Simulation summary

With transition-state theory on HSE06-D3(BJ)//r2SCAN+rVV10, we obtain for the etch step (*Ge)(*Si)(*SiH)SiF + HF(g) → (*Ge)(*Si)SiF2 + *SiH2 (HF breaking the Si-Si dimer bond; Ge in place of one of the site's Si neighbours) on (2×1)-reconstructed Si(100) carrying one H on every dimer atom (surface area of 1.18 nm² per cell) (remark: r2SCAN+rVV10 missed its lab check on barriers) a common logarithm of the reaction frequency per free site in s⁻¹ at 25 °C, gas supplied at 1 Torr of -17.0, a common logarithm of the reaction frequency per free site in s⁻¹ at 250 °C, gas supplied at 1 Torr of -8.3, a common logarithm of the reaction frequency per free site in s⁻¹ at 600 °C, gas supplied at 1 Torr of -3.6, a log10 k_ads→TS (s⁻¹) at 25 °C, adsorbed state as reactant of -12.3, a log10 k_ads→TS (s⁻¹) at 250 °C, adsorbed state as reactant of -1.7 and a log10 k_ads→TS (s⁻¹) at 600 °C, adsorbed state as reactant of 4.0. With transition-state theory on rev-vdW-DF2//r2SCAN+rVV10, we obtain for the etch step (*O)Si(OH)3 + H3PO4(g) → *OH + Si(OH)3(OPO(OH)2)(g) (H3PO4 breaking the last Si-O back bond; once the site has reacted with 2 H2O) on a-SiO2 surface with OH coverage of 4.1 nm⁻² (at the silicon atom originally bound to oxygen at 1.61, 1.61, 1.63 and 1.65 Å, with the 1.63 Å bond being cleaved, 1.45 nm² slab model) (remark: r2SCAN+rVV10 missed its lab check on barriers; a higher saddle may lie on the way; one patch of a glass that a learned potential made; one site of one small amorphous model; the products lie above the transition state; the surface is metastable, as it has a lower form) a decadic logarithm of the barrier-crossing frequency per vacant site in s⁻¹ from the gas at 1 Torr and 600 °C of -4.8, a log10 of the elementary-step rate constant in s⁻¹ from the adsorbed state at T = 25 °C of -20.2, a log10 of the elementary-step rate constant in s⁻¹ from the adsorbed state at T = 250 °C of -6.9 and a log10 of the elementary-step rate constant in s⁻¹ from the adsorbed state at T = 600 °C of 0.1. With transition-state theory on HSE06-D3(BJ)//r2SCAN+rVV10, we obtain for the reaction AsH3(g) → AsH2* + H* (dissociative adsorption) at the two atoms of one dimer (bare Ge and bare Ge) on clean Si0.5Ge0.5(001)-(2×1) strained to Si (−2.0%) (A = 2.36 nm² per surface cell) (remark: r2SCAN+rVV10 missed its lab check on barriers; one random arrangement of the alloy) a log10 of the number of barrier crossings per second per free site from the gas at 1 Torr, 400 °C of 3.0, a log10 of the number of barrier crossings per second per free site from the gas at 1 Torr, 600 °C of 2.9, a log10 of the number of barrier crossings per second per free site from the gas at 1 Torr, 800 °C of 2.9, a log10 of the number of barrier crossings per second per free site from the gas at 1 Torr, 1000 °C of 2.9, a log10 k_ads→TS (k in s⁻¹) at 400 °C of 6.2 and a log10 k_ads→TS (k in s⁻¹) at 600 °C of 7.6.